First-principles data

[r2SCAN meta-GGA] MoAl in #227, Zn dopant on an Al site (Zn_{Al}), 1 in 16: unit-cell edge length a = 6.198 Å, mean dopant–neighbour distance over the 8 closest atoms = 2.674 Å, relative variation of the volume per atom = -0.031 %
[r2SCAN meta-GGA] LaPt2ZnSi in P4/nmm: unit-cell edge length a = 4.239 Å, unit-cell edge length c = 10.47 Å